Simulation summary

compound, symmetry, case, functional, remark, result
Br3 Rb1 V1, -, "(10-10) film, thickness ~13 Å, Cs replacing the outermost Rb atoms", DFT-r2SCAN, -, magnetization M 0.60 Bohr magnetons per atom
NpSeO5, -, "Sc substituting for Np in a sheet, 1 in 4", DFT-PBEsol, doubtful, maximum site-projected spin moment 0.000 Bohr magnetons
Ba1 Bi2 Li4, R-3m, "(10-10)-oriented surface, 7.0 Å thick", DFT (LDA), "doubtful: the cells may differ in a second way, such as a distortion that only some of them made, so their differences needn't come from the stated change", electron affinity (EA) 3.16 eV
PuTe2, P4/nmm, "(101) surface, 7.8 Å film", DFT-PBEsol, -, average nearest-neighbour interatomic distance 3.104 Å; vertical distance between the film's topmost and bottommost nuclei 6.716 Å; minimum atomic pair distance r_min 3.075 Å
MnPt4Pd3, I4/mmm, "neutral O interstitial, 32-atom cell", DFT-r2SCAN, -, maximum host-atom displacement 0.268 Å
Ag1 C3 Ti4, P63/mmc, -, SevenNet-l3i5 (machine-learned potential), -, c44 65.20 GPa; Voigt-Reuss-Hill Poisson ratio ν_VRH 0.278
Cu3 Sb1 Se4, I-42m, "tin replacing copper (site 2 of 2), 1 in every 12 substituted", DFT-r2SCAN, -, "unit-cell edge length a 5.735 Å; lattice parameter c 11.45 Å; ⟨d_NN⟩ (dopant site, 4-fold coordination) 2.600 Å; relative variation of the volume per atom 4.013 %"
Mo1 N2 Zn1, P63mc, "(11-20)-oriented surface, 7.2 Å thick", DFT-r2SCAN, -, specific surface energy 2.65 J m-2
Co11 Pd3, P3m1, -, DFT-PBEsol, -, formation energy per atom 0.07 eV per atom
ordered MoTe0.25S1.75, R3m, -, r2SCAN+rVV10, -, cell volume per atom 19.2 Å3/atom
NbTe3, -, "Zr substituting for Nb in a sheet, 1 in 8", DFT-r2SCAN, -, "unit-cell edge length a 3.698 Å; length of lattice vector b 8.692 Å; vertical distance between the top and bottom atoms 4.461 Å; ⟨d_NN⟩ (dopant site, 8-fold coordination) 2.986 Å; relative variation of the area per atom 0.903 %"
As2 Pt1 Rb2, C2/c, "neutral lithium interstitial, cell size N_atoms = 30", DFT-r2SCAN, doubtful, calculated maximum bandgap in the neighbourhood of the Fermi energy 0.387 eV
Ba2 F1 In1 O3, P4/nmm, "(100)-oriented surface, 6.2 Å thick", optPBE-vdW, doubtful: it includes the strain energy of another functional's geometry, specific surface energy 0.85 J m-2
Cr1 O2 Sn1, P63/mmc, "bismuth replacing tin, 1 in every 8 substituted", DFT (LDA), doubtful: it includes the strain energy of another functional's geometry, substitution energy E_sub 0.76 eV
Ba2 Cu1 Ge4 Pt3, C222, "aluminum replacing platinum (4-fold site), 1 in every 9 substituted", DFT-PBEsol, -, mean density of states in a window of roughly ±0.4 eV centred on E_F 0.484 states/eV per atom
BaFeN3, C2/m, -, DFT-r2SCAN, -, formation energy per atom -0.34 eV per atom